DFT results

Q: What does HSE06 give for a missing Si atom complexed with an interstitial F atom (v_Si–F_i) in 4H-silicon carbide (4H polytype, charge -1, spin 1, on the hexagonal site of Si, about Cs symmetry, nucleus: Si with 4 C at 1.82 to 1.90 Å, 1.82 Å from the atom with the most spin, mean of 4 alike) (remark: the isotropic part lacks core polarization)?
A: The isotropic HFCC of ²⁹Si is 12.7 MHz and the axial component b of the ²⁹Si hyperfine tensor (A∥ = a + 2b) is 0.26 MHz.

Q: What does PBEsol on HSE06 geometries give for interstitial C next to interstitial O in diamond cubic Si (Fd-3m) (charge +1, spin 1/2, about Cs symmetry, nucleus: Si with 4 Si at 2.32 to 2.36 Å, 3.38 Å from the atom with the most spin, mean of 2 alike) (remark: sensitive to the k-mesh; rough, as it's sensitive to the k-mesh; the isotropic part lacks core polarization)?
A: The isotropic HFCC of ²⁹Si is -29.0 MHz and the axial component b of the ²⁹Si hyperfine tensor (A∥ = a + 2b) is -1.93 MHz.

Task: estimate the r²SCAN on HSE06 geometries result for an interstitial Ta atom (Ta_i) in beta-silicon nitride (charge +3, spin 1, about S6 symmetry, nucleus: Si with 4 N at 1.71 to 1.80 Å, 3.48 Å from the atom with the most spin, mean of 6 alike) (remark: the isotropic part lacks core polarization).
Answer: isotropic HFCC of ²⁹Si -8.56 MHz and axial component b of the ²⁹Si hyperfine tensor (A∥ = a + 2b) -0.62 MHz

Task: estimate the r²SCAN on HSE06 geometries result for a Ge dopant on a Si site complexed with the O self-interstitial (Ge_Si–O_i) in alpha-quartz silica (#154) (charge +1, spin 1/2, about C1 symmetry, nucleus: Si with 4 O at 1.57 to 1.76 Å, 2.47 Å from the atom with the most spin) (remark: the isotropic part lacks core polarization).
Answer: isotropic HFCC of ²⁹Si 11.2 MHz and axial component b of the ²⁹Si hyperfine tensor (A∥ = a + 2b) -0.94 MHz

Q: What does r²SCAN on HSE06 geometries give for Al on Si's site next to a vacancy of O in Si2N2O (Cmc21) (charge 0, spin 1/2, about C1 symmetry, nucleus: Si with 3 N at 1.71 Å, with the most spin) (remark: this charge is never the stable one; the isotropic part lacks core polarization)?
A: The isotropic HFCC of ²⁹Si is -375 MHz and the axial component b of the ²⁹Si hyperfine tensor (A∥ = a + 2b) is -36.4 MHz.